First-principles data

compound; space group; system; theory; remark; result; observed
(010) monoclinic Au3GaSn surface; P21/m, no. 11; film thickness 8.4 Å; HSE; -; calculated electronic band gap 0.00 eV; -
Mg2Ge2PSbAs2; C2; -; r²SCAN; -; "hole conductivity effective mass (directional harmonic mean) 0.198 m_e; Voigt–Reuss–Hill shear modulus 27.95 GPa; isotropic Young's modulus in the Voigt–Reuss–Hill (VRH) scheme 72.27 GPa; mixing enthalpy with respect to C2 Mg2Ge2PAs3 and C2 Mg2Ge2PSb3 7.587 meV/atom; polycrystalline Poisson's ratio ν (Hill average) 0.293; speed of sound (longitudinal, polycrystalline) 4.857 km s⁻¹"; -
Sc5Sb4Bi; Immm; -; HISS; -; electronic density of states near the Fermi level (within about 0.4 eV) 0.105 states/eV per atom; -
Ta2VC2; R-3m; -; r²SCAN+SOC; -; calculated electronic band gap 0.00 eV; -
AuAg4Sn; -; thin film exposing the (010) face, thickness ≈ 9 Å, indices referred to the ordered cell, Ga substituted for the outermost Sn; HSEsol; doubtful; electronic density of states near the Fermi level (within about 0.2 eV) 0.318 states/eV per atom; -
(10-10) trigonal PtAu2 surface; P-3m1, no. 164; film thickness 12.2 Å; GGA-PBEsol; -; surface energy per unit area 1.41 J/m2; -
(010) orthorhombic BaMgAuGa2 surface; Imm2, no. 44; film thickness 11.4 Å; optB88-vdW; -; electronic density of states near the Fermi level (within about 0.2 eV) 0.605 states/eV per atom; -
orthorhombic GaSeF; Pnnm, no. 58; two-dimensional structure, 2 monolayers; rev-vdW-DF2; -; ionization potential 7.76 eV; -
orthorhombic Si4GeSn3; Pmm2, no. 25; Ga on the Si site (Ga_Si) (site 3 of 3), 1-in-16 replacement; r²SCAN+rVV10; -; electronic density of states near the Fermi level (within about 0.4 eV) 0.160 states/eV per atom; -
monoclinic MgPt5Ag2; C2/m, no. 12; neutral interstitial B (B_i), 32-atom host supercell; vdW-DF3-opt2; -; electronic density of states near the Fermi level (within about 0.4 eV) 0.623 states/eV per atom; -
tetragonal Ti2VSi2; P4/mbm, no. 127; -; GGA-PBEsol; -; atomic volume 14.2 Å3/atom; -
BaAu3Bi3; P63/m; neutral Bi vacancy, 28-atom cell; GGA-PBEsol; -; electronic density of states near the Fermi level (within about 0.4 eV) 0.389 states/eV per atom; -
orthorhombic NiSi; Pmmn, no. 59; -; GAM; doubtful: it relaxed to a cell whose proportions differ from the given one's by over 8%; electronic density of states near the Fermi level (within about 0.4 eV) 0.260 states/eV per atom; -
TiCo; -; (001) film, about 8 Å thick; HSE12; -; electronic density of states near the Fermi level (within about 0.2 eV) 0.294 states/eV per atom; -
TiCo4Au; F-43m; Ag substituting for Au, 1 in 4; r²SCAN; doubtful; "a 6.729 Å; average distance from the dopant site to its 16 nearest neighbors 2.830 Å; change in cell volume per atom 0.019 %"; -
W3Mo2Si10; I4/mmm; Sb substituting for Si (site 2 of 5), 10% Sb; r²SCAN; -; electronic density of states near the Fermi level (within about 0.4 eV) 0.201 states/eV per atom; -
monoclinic Ag4Cu4Ti2SeS7; Cm, no. 8; pair in the far arrangement; r²SCAN+D3(BJ)-ATM+SOC; doubtful: it includes the strain energy of another functional's geometry; E_int of the pair (< 0 for attraction) -0.004 eV; -
(110) orthorhombic CsAlSe2 surface; Ama2, no. 40; film thickness 13.8 Å; HSE; -; ionization potential 5.57 eV; -
TiCo2Al; -; thin film exposing the (100) face, roughly 9 angstroms thick, using the ordered phase's crystallographic axes; GGA-PBEsol; doubtful: the cells may be in different spin or electronic states, so their differences needn't come from the stated change; electron work function 4.46 eV; -
quartz-type GeO2; -; Mo on the Ge site (Mo_Ge), 1-in-9 replacement; r²SCAN; -; substitution energy E_sub 1.00 eV; -
(10-11) rhombohedral Ti2Au2C surface; R-3m, no. 166; film thickness 5.2 Å; GGA-PBEsol; -; surface energy per unit area 1.77 J/m2; -
(010) monoclinic ScBi3Se6 surface; P21/m, no. 11; film thickness 4.0 Å; DFT-LDA; -; conduction band minimum below the vacuum level 4.47 eV; -
rock-salt PbSe; Fm-3m; -; r²SCAN; -; a 6.179 Å; a = 6.14 Å (cubic)
(110) tetragonal Fe5CoNi4 surface; P4/mmm, no. 123; film thickness 3.5 Å; GGA-PBEsol; -; surface energy per unit area 2.74 J/m2; -